Simulation summary

Mo3Ni [Pm-3m, #221], using the Fe3Ni cell parameters | PW91 (remark: doubtful) | N(E) within ~0.2 eV of EF: 0.533 states/eV per atom
YPb2 [P6/mmm, #191] | PET-MAD-S 1.6 (machine-learned potential) | enthalpy of formation: -0.30 eV/atom [measured: YPb2 (phase not stated): formation enthalpy -111.7 kJ/mol, or -0.3859 eV/atom (direct isoperibol calorimetry)]
LiBiV2O7 [C2, #5], +1.6% uniaxial deformation along [001] | MACE-MPA-0 (machine-learned potential) | strain energy: 0.767 meV per atom | uniaxial stress (tension positive): 1.033 GPa
Sr3HfTi2O9 [P4/mmm, #123], -0.5% (100) biaxial strain | r2SCAN | volume per atom: 12.6 Å³ per atom
HfWC [P3m1, #156] | PBEsol | lattice parameter a: 3.093 Å | c-axis length: 4.989 Å | crystallographic density Dx: 15.04 g/cm^3 | average nearest-neighbor distance: 2.172 Å
CdMgZn2Se2Te2 [Cmm2, #35] | HSE06@PBE | calculated minimum direct band gap: 1.722 eV
TiVO4 [I-4m2, #119], under 4 GPa | PBEsol | lattice parameter a: 3.737 Å | c-axis length: 9.162 Å | crystallographic density Dx: 4.226 g/cm^3 | average nearest-neighbor distance: 1.899 Å | minimum first-shell distance around O: 1.892 Å | maximum distance from O to its first-shell neighbors: 1.994 Å
Y2O3 [R-3c, #167], under 2 GPa | PBE | calculated band gap: 4.55 eV [measured: Y2O3 (Ia-3) at ambient pressure: band gap 5.6 eV (approximate)]
Mg2GeSiO6 [Cc, #9], [010] axis strained by +3.6%, remaining dimensions unchanged | r2SCAN | electron effective mass m*: 0.46 m_e
CoCO3 [R-3c], +3% uniaxial strain along [0001], other dimensions held | PBE | average nearest-neighbor distance: 1.466 Å | minimum first-shell distance around C: 1.297 Å | maximum distance from C to its first-shell neighbors: 1.297 Å
SiMo4Ge7 [Pm], +1% biaxial strain in the (001) plane, other dimensions held | rev-vdW-DF2 | N(E) within ~0.4 eV of EF: 0.156 states/eV per atom | strain energy: 3.547 meV per atom | mean biaxial stress (tension positive): 3.449 GPa
ordered Hf0.25Zr0.75O2 [Pmm2, #25] | r2SCAN | calculated band gap: 4.66 eV
FeCoPt [C2/m, #12], +3% (100) biaxial strain | MACE-MPA-0 (machine-learned potential) | strain energy: 23.48 meV per atom | mean biaxial stress (tension positive): 9.138 GPa
ordered GeS1.75Se0.25 [R3m, #160] | B3LYP | calculated minimum direct band gap: 1.284 eV
WPdSi [I4mm, #107], using the WGeSi cell parameters | RPBE+SOC | N(E) within ~0.2 eV of EF: 0.877 states/eV per atom | ⟨vF⟩: 3.912 10⁵ m/s
B4N3P [Amm2, #38] | r2SCAN (remark: doubtful: it includes the strain energy of another functional's geometry) | enthalpy of formation: -0.64 eV/atom